Computed values

According to G₀W₀@r2SCAN, Sn5Te6 (space group R-3m) (start: r²SCAN) has an inelastic lifetime τ of 2 eV electrons in the G0W0 approximation of 12.9 fs, an inelastic mean free path (IMFP) of 2 eV electrons from G₀W₀ of 4.7 nm, a G0W0 hole lifetime at 2 eV of 4.7 fs, an inelastic mean free path (IMFP) of 2 eV holes from G₀W₀ of 2.5 nm and an inelastic mean free path (IMFP) of 5 eV electrons from G₀W₀ of 1.5 nm.

At the G₀W₀@r2SCAN level, cubic Sc₃ZrN₄ (space group No. 221) shows an inelastic lifetime τ of 2 eV electrons in the G0W0 approximation of 6.9 fs, an inelastic mean free path (IMFP) of 2 eV electrons from G₀W₀ of 5.6 nm and an inelastic mean free path (IMFP) of 5 eV electrons from G₀W₀ of 1.4 nm.